DFT results

r²SCAN gives Sr3Rh4Zn2 [C2/m, No. 12] a density of states at the Fermi level of 0.62 per eV per atom.
r²SCAN shifted to the HSE06 gap gives Sr2Pd3O8 [C2/m, No. 12] a refractive index in the long-wavelength limit of 2.38, an electronic contribution to the dielectric constant of 5.67, a refractive index n (λ = 589 nm) of 2.54, a birefringence Δn at long wavelengths of 0.243, a refractive-index anisotropy at 589 nm of 0.278 and a direct absorption onset at α = 1 μm⁻¹ of 2.79 eV.